- freestanding (010)-oriented monoclinic ZrO₂ (P21/c) thin film with a thickness of 6 cation layers, after adsorption of 1 HCl per 27 Å² on each of the two surfaces: r2SCAN+rVV10 (remark: not checked against measurements) mean d(M–OH) for surface OH bonded to 2 cations 2.15 Å, average Bader charge of surface OH bonded to 2 cations -0.68 e
- ZrSi2 (Cmcm), H migration by the interstitial mechanism, no tunneling, in the slowest direction, along [010]: PBEsol + harmonic transition-state theory on rescaled r2SCAN geometries and vibrations (remark: not checked against measurements; most of the impurity would be trapped at vacancies, so a measured diffusivity would be lower) log₁₀ D (D in m²/s) at 100 °C -13.1, log₁₀ D (D in m²/s) at 400 °C -9.8, log₁₀ D (D in m²/s) at 800 °C -8.4, activation energy for diffusion from the Arrhenius slope at 400 °C 0.54 eV, log₁₀ of the diffusivity prefactor in m²/s at 400 °C -5.8